Computed values

compound, space group, theory, B0 [GPa]
GaRhSr2N, #123, GGA-PBEsol, 69